Computed values

Q: What does r2SCAN disordered spins give for LaMn2Si2 (No. 139) (transition: Néel)?
A: The mean-field Néel temperature T_N from disordered spin configurations is 821 K.